DFT results

monoclinic HfO2 (P21/c), Mg on Hf's site next to Ta on Hf's site, charge 0, spin 1/2, about C1 symmetry, nucleus: Hf with 7 O at 2.03 to 2.21 Å, 2.17 Å from the atom with the most spin
functional: DD-PBE0 on HSE06 geometries
remark: this charge is never the stable one; the isotropic part lacks core polarization
isotropic hyperfine coupling constant of ¹⁷⁷Hf: -18.7 MHz
dipolar ¹⁷⁷Hf hyperfine coupling constant T (A∥ = a_iso + 2T): -0.85 MHz

low-density amorphous structure of InGaZnO₄ at 5.53 grams per cubic centimetre, O atom (bonded to 1 Ga and 2 Zn; 2.67 Å from the defect) at an O vacancy with one H 2.7 Å away (charge -1; as H on metal; the missing O was bonded to 2 In and 1 Zn; the metals nearest to the vacant site are Zn at 1.7 Å, In at 1.7 Å, In at 2.3 Å, Zn at 3.2 Å and In at 3.3 Å)
functional: DFT (r2SCAN)
remark: not checked against measurements; a learned potential made the glass; metals trap two of the electrons, and in HSE06 such forms are almost never as stable as charge +1; without the cell's charged background, about 0.2 eV higher per unit of positive charge; with the core hole its sign may differ
initial-state chemical shift of the O 1s binding energy from its mean in the defect-free film: -0.10 eV
O 1s binding energy shift in the initial-state approximation, relative to the same atom without the defect: -0.15 eV

sinoite (Si₂N₂O), Mn atom occupying a Si lattice site (MnSi), charge -1, spin 2, about C1 symmetry, nucleus: Si with 1 O at 1.64 Å and 3 N at 1.68 to 1.74 Å, 3.16 Å from the atom with the most spin
functional: DD-PBE0 on HSE06 geometries
Voronoi spin population of the atom: 0.009 electrons

ordered GeSe₀.₂₅S₀.₇₅ (P-1, No. 2), interstitial Ru (Ruᵢ), ordered compound, μi set to the pure elements
functional: rev-vdW-DF2 with HSE06 band edges
remark: a lower state may be missing; not checked against measurements
formation energy for EF in the middle of the band gap: 1.49 eV
equilibrium charge state for a mid-gap Fermi level: 0.00 e